When the surface reaction Al(CH₃)I₂* → AlI₂* + CH₃* on η2 CuAl(001) (Al/Cu termination, b < c < a setting) is calculated with rev-vdW-DF2, the r(Al···C) of the scissile bond in the transition structure is 2.87 Å, the TS imaginary mode frequency with a frozen slab (absolute value) is 43 1/cm, the net charge on the adsorbate at the saddle point (Bader partitioning) is -0.54 e and the zero-point energy contribution to the forward activation barrier is -0.02 eV.
When the reaction Al(CH3)2(Cp)* → Al(CH3)(Cp)* + CH3* on Al-terminated NiAl(100) is calculated with rev-vdW-DF2, the r(Al···C) of the scissile bond in the transition structure is 3.47 Å, the TS imaginary mode frequency with a frozen slab (absolute value) is 212 1/cm and the zero-point energy contribution to the forward activation barrier is -0.04 eV.